First-principles data

Formula; System; Method; Remark; Coverage-induced shift of the transition-state energy from its clean-surface value, both relative to the gas phase [eV]
reaction Ru(tmm)(CO)3* + O* → Ru(CH2C(CH)CH2)(CO)3* + OH* on Ru(0001) precovered with 5.0 O per nm²; 1.59 nm² cell, tmm: trimethylenemethane; RPBE//rev-vdW-DF2; the clean surface's cell may differ in width; 1.44
MoCl5* → MoCl4* + Cl* on Mo(110) precovered with 23.2 B/nm²; 1.12 nm² cell; r2SCAN+rVV10//rev-vdW-DF2; "the same calculation in rev-vdW-DF2 missed its lab check on clean surfaces' barriers; the clean surface's value is doubtful; the saddle is mainly another motion than the bond's breaking; it binds differently on the clean surface; further bonds break past the saddle"; 5.56